DFT results

According to PBEsol on HSE06 geometries, the boron–silicon complex (B_Al–Si_Al) in wurtzite aluminum nitride (charge 0, spin 1/2, about C1 symmetry, nucleus: N with 1 B at 1.59 Å and 3 Al at 1.90 to 1.92 Å, 1.59 Å from the atom with the most spin) has an isotropic part of the nitrogen-14 hyperfine tensor of 14.5 MHz, a dipolar hyperfine coupling T of ¹⁴N (A∥ = A_iso + 2T) of 1.81 MHz, a CQ(¹⁴N) of 1.36 MHz and a Voronoi spin population of the atom of 0.047 electrons.

At the r2SCAN on HSE06 geometries level, the lithium–hydrogen complex (Li_Ga–H_i) in alpha-gallium nitride (charge +1, spin 1, about Cs symmetry, nucleus: N with 3 Ga at 1.95 to 1.99 Å and 1 Li at 2.05 Å, with the most spin, mean of 2 alike) (remark: in a test radical the isotropic part was over 25% off the all-electron value) shows an isotropic part of the nitrogen-14 hyperfine tensor of 18.4 MHz and a dipolar hyperfine coupling T of ¹⁴N (A∥ = A_iso + 2T) of 13.5 MHz.

According to PBEsol on HSE06 geometries, the oxygen–hydrogen complex (O_N–H_i) in boron nitride (BN) (space group F-43m, #216) (charge +1, spin 1/2, about C3v symmetry, nucleus: N with 4 B at 1.52 to 1.58 Å, 3.26 Å from the atom with the most spin, mean of 3 alike) (remark: this charge is never the stable one) has an isotropic part of the nitrogen-14 hyperfine tensor of 0.46 MHz, a dipolar hyperfine coupling T of ¹⁴N (A∥ = A_iso + 2T) of 0.28 MHz, a CQ(¹⁴N) of -0.43 MHz and a Voronoi spin population of the atom of 0.003 electrons.